We ran r2SCAN meta-GGA on cubic CoNi6Al (Fm-3m, cubic) and found that its atomic volume is 10.8 Å³ per atom.